Computed values

V6PtGa in Pm-3, No. 200, Al on the Ga site, substituted fraction x = 1/4 / GGA-PBEsol / substitution energy 0.19 eV
AlB2-type VB2 in P6/mmm, Ni substituting for V, 1 in 8 / LAK (remark: doubtful: it includes the strain energy of another functional's geometry) / substitution energy 3.04 eV